Compound, Theory, Net Bader charge on the adsorbate [e], Work function change on adsorption (one adsorbate per 1.16 nm²) [eV], Highest harmonic wavenumber of the adsorbate [cm-1]
CHCCCHCHCC adsorbed on the Rh(100) surface, rev-vdW-DF2, -0.92, -0.61, 3123